Calculated properties

PBEsol predicts that a (010)-oriented surface of CrCo2 [Cmcm] (6.4 Å film) has a D(E) averaged from about 0.2 eV below to about 0.2 eV above E_F of 1.319 states/eV per atom, a spin polarization P close to the Fermi level of -14.42 % and a highest spin moment of any atom of 0.986 μ_B.
r²SCAN+SOC gives the (110) surface of MgRh2Al [P4/mmm] (4.2 Å film) a D(E) averaged from about 0.2 eV below to about 0.2 eV above E_F of 0.565 states/eV per atom.